Simulation summary

| Formula | Case | Theory | Remark | Formation energy (charge -1, Fermi level at VBM) [eV] | Formation energy (charge -2, Fermi level at VBM) [eV] |
|---|---|---|---|---|---|
| monoclinic As₂Se₃ | Al replacing As (AlAs), occupying the 4e lattice site, which has 3 selenium nearest neighbours at 2.42 Å on average, grown to best favour this defect, with aluminum and arsenic chemical potentials of -2.13 eV and 0 eV measured from their elemental values | r2SCAN+rVV10 with HSE06 band edges | a lower state may be missing; not checked against measurements | 2.87 | 4.38 |